{"compound": "SrPtAs2O8", "space_group": "C2/m", "method": "SevenNet-l3i5+D3(BJ) (machine-learned potential)", "bulk modulus B [GPa]": 65}
{"compound": "Mg2Sn2P3As", "space_group": "C2", "method": "PET-MAD-S 1.6 (machine-learned potential)", "bulk modulus B [GPa]": 57}
{"compound": "Ca2CdSi", "space_group": "Fm-3m", "method": "DFT-PBEsol", "bulk modulus B [GPa]": 44}
{"compound": "Ba2SnPbO6", "space_group": "Fm-3m", "method": "SevenNet-l3i5 (machine-learned potential)", "bulk modulus B [GPa]": 125}
{"compound": "RuIr7", "space_group": "Fm-3m", "method": "GFN1-xTB (tight binding)", "bulk modulus B [GPa]": 211}
{"compound": "BaSr7Au4", "space_group": "P3m1", "method": "DFT-PBEsol", "bulk modulus B [GPa]": 16}
{"compound": "ordered CuGa0.5In1.5", "space_group": "P-4m2", "method": "MACE-MPA-0 (machine-learned potential)", "bulk modulus B [GPa]": 56}
{"compound": "TiNb2Ta2N5", "space_group": "P3m1", "method": "DFT-PBEsol", "bulk modulus B [GPa]": 332}
{"compound": "NbIn2", "space_group": "P4/mmm", "method": "HSEsol", "bulk modulus B [GPa]": 112}
{"compound": "BeZnSn2As4", "space_group": "I-42m", "method": "MACE-MPA-0 (machine-learned potential)", "bulk modulus B [GPa]": 64}
{"compound": "Zr6ScGa2P3", "space_group": "C2/m", "method": "MACE-MPA-0 (machine-learned potential)", "bulk modulus B [GPa]": 104}
{"compound": "KRb3I4Br2Cl2", "space_group": "P1", "method": "DFT-r2SCAN", "bulk modulus B [GPa]": 10}
{"compound": "BaMgAg2Al2", "space_group": "P-3m1", "method": "PET-MAD-S 1.6 (machine-learned potential)", "bulk modulus B [GPa]": 50}
{"compound": "ordered Si2.5Ge0.5C2", "space_group": "I-4m2", "method": "PET-MAD-S 1.6 (machine-learned potential)", "bulk modulus B [GPa]": 182}
{"compound": "TaTi5C3N3", "space_group": "P4mm", "method": "PET-MAD-S 1.6 (machine-learned potential)", "bulk modulus B [GPa]": 260}
{"compound": "Sn2Pb5Si", "space_group": "P3m1", "method": "DFT-HSE06", "bulk modulus B [GPa]": 36}